Computed values

formula & symmetry & method & magnetization M [Bohr magnetons per atom] & experiment \\
\hline
TlGaO$_2$ & Cmce & r2SCAN & 0.0 & - \\
MgZr$_3$I$_6$ & R$\bar{3}$ & r²SCAN+D3 & 0.0 & - \\
ordered NaI$_{0.5}$Cl$_{0.5}$ & P3m1 & r2SCAN & 0.0 & - \\
Heusler Pd$_2$MnGe & Fm$\bar{3}$m & r2SCAN & 1.1 & saturation moment per atom 0.8 μB \\